First-principles data

1. ethylenediamine-promoted Si–O bond hydrolysis of the SiO2 cluster model SiF3-OSiH3 in water, second alternative to the lowest reaction path found, via an associative mechanism, 3 extra explicit waters, c(etchant) = 1 mol/L: ωB97M-V/C-PCM//B3LYP-D4 (remark: this method missed its lab check; rough, as a constrained structure stands in for a saddle) maximum Gibbs energy rise from the reactants or any minimum to a later transition state at 25 °C 64.7 kJ mol⁻¹